hexagonal TaNbS4 in #187, C_{i}^{0} center, relative to the pure elements, supercell of 24 atoms
functional: PET-OMat-S (machine-learned potential)
remark: doubtful: it includes the strain energy of another functional's geometry
defect formation energy: 3.12 eV